Within r2SCAN, Sc4NiRh2Pd [R-3m, rhombohedral] is found to have a Vzz at the Pd nucleus of -0.91 ×10²¹ V/m², an EFG asymmetry parameter η at the Pd site of 0.00, a size of the Pd NMR quadrupolar coupling CQ of 14.5 MHz and a highest zero-field quadrupole resonance frequency of the Pd nuclei of 4.35 MHz.
La2ScZrAs4 [P2/m] was studied in r2SCAN, where its color coordinate L* equals 70, its CIELAB a* equals -2, its CIE 1976 b* coordinate equals 3 and its chroma C* equals 3.
Within r2SCAN, Zr5PdIn4 [P4/mmm] is found to have an average Bader volume of Zr of 17.6 Å^3, an average Bader volume of Pd of 22.2 Å^3 and an average Bader volume of In of 25.4 Å^3.
Within r2SCAN+rVV10, C3H4KN3O4 [C2/m] is found to have an elastic stiffness constant C46 of 3.2 GPa.
KLi3Pa2S6 [C2/m, monoclinic] was studied in r2SCAN shifted to the HSE06 gap, where its static refractive index n(0) equals 2.16, its ε∞ equals 4.66, its optical constant n at 589 nm equals 2.63, its long-wavelength birefringence equals 0.178, its Δn at 589 nm equals 0.883 and its absorption threshold for vertical transitions at α = 1 μm⁻¹ equals 2.05 eV.
Within r2SCAN, Zr3MnB7 [Cmcm, orthorhombic] is found to have a total magnetic moment per atom of 0.16 μB per atom.
MgSiO3 [Pbcn] was studied in r2SCAN, where its DOS effective mass md* of the conduction band equals 0.44 m₀, its effective density of states in the conduction band at room temperature equals 7.4e+18 cm^-3, its spacing of the two lowest CBs equals 1.78 eV, its effective hole mass equals 4.6 m₀, its hole DOS mass mdh equals 5.9 m₀ and its Nv at room temperature equals 3.6e+20 cm^-3.
Within r2SCAN, LaRhCuSi2 [I-4m2, tetragonal] is found to have an imaginary part of the interband dielectric function at 0.5 eV of 64, an imaginary part of the interband dielectric function at 0.75 eV of 46, an imaginary part of the interband dielectric function at 1 eV of 26, an imaginary part of the interband dielectric function at 1.25 eV of 16, an imaginary part of the interband dielectric function at 1.5 eV of 13 and an imaginary part of the interband dielectric function at 2 eV of 9.0.
Within r2SCAN, Ti6NiIn2 [P-62m] is found to have an elastic stiffness constant C11 of 179 GPa, an elastic stiffness constant C12 of 90.5 GPa, an elastic stiffness constant C13 of 71.1 GPa, an elastic stiffness constant C33 of 175 GPa and an elastic stiffness constant C44 of 62.3 GPa.
CoNi6Rh [P4/mmm, tetragonal] was studied in r2SCAN, where its nearest-neighbour Co–Ni distance equals 2.45 angstrom, its nearest-neighbour spacing d(Ni–Ni) equals 2.45 angstrom and its nearest-neighbour Ni–Rh distance equals 2.52 angstrom.
Ba2CeZnSe5 [Cmc2_1, orthorhombic] was studied in r2SCAN+rVV10, where its convex hull distance ΔE_hull equals 8 meV/atom, its cohesive energy per atom equals 4.55 eV per atom and its density equals 5.55 g/cm^3.
Within r2SCAN+rVV10, RbHg2F8 [C2/m, monoclinic] is found to have a μ0M of 0.057 T and a Fermi-level spin polarization of 100 %.
Within r2SCAN, Ac4RhIr2 [C2/m, monoclinic] is found to have a g(EF) of 0.51 per eV per atom.
alpha-PdBi2 [C2/m] was studied in r2SCAN, where its elastic stiffness constant C46 equals -3.0 GPa.
Within r2SCAN, Zn3In2O6 [P21/m] is found to have an elastic stiffness constant C44 of 47.9 GPa, an elastic stiffness constant C55 of 47.8 GPa, an elastic stiffness constant C66 of 43.8 GPa, an elastic stiffness constant C15 of 5.8 GPa, an elastic stiffness constant C25 of -5.2 GPa and an elastic stiffness constant C35 of -0.6 GPa.
Within r2SCAN, FeRhIrAl [F-43m, cubic] is found to have an enthalpy of formation of -0.68 eV per atom.
BaCa2CuF8 [P-1] was studied in r2SCAN, where its total magnetic moment per atom equals 0.00 μB per atom.
Gd2Ir2Cu [Immm, orthorhombic] was studied in r2SCAN, where its average net Bader charge per Gd atom equals 1.51 e, its average net Bader charge per Ir atom equals -1.43 e and its average net Bader charge per Cu atom equals -0.16 e.
Ca3IrN3 [Cmcm] was studied in r2SCAN, where its elastic stiffness constant C11 equals 201 GPa, its elastic stiffness constant C12 equals 67.9 GPa, its elastic stiffness constant C13 equals 44.6 GPa, its elastic stiffness constant C22 equals 157 GPa, its elastic stiffness constant C23 equals 38.7 GPa and its elastic stiffness constant C33 equals 229 GPa.
RbKTl2O2 [Cm, monoclinic] was studied in r2SCAN with spin–orbit coupling, where its magnitude of the valence-band spin splitting equals 1 meV and its magnitude of the conduction-band spin splitting equals 5 meV.
C16H14ClNO4 [P-1, triclinic] was studied in r2SCAN+rVV10, where its cell volume per atom equals 9.7 Å³/atom.
Y4GeSbTe2 [P2/m] was studied in r2SCAN+rVV10, where its total DOS at the Fermi energy calculated with SOC equals 0.25 per eV per atom.
Within r2SCAN, ZrPt2 [I4/mmm, tetragonal] is found to have a color coordinate L* of 71, a CIELAB a* of 1, a CIE 1976 b* coordinate of -3 and a chroma C* of 3.
Sr10FeRu4O20 [I4/m, tetragonal] was studied in r2SCAN+U, where its average Bader volume of Sr equals 16.4 Å^3, its average Bader volume of Fe equals 7.2 Å^3, its average Bader volume of Ru equals 10.0 Å^3 and its average Bader volume of O equals 13.5 Å^3.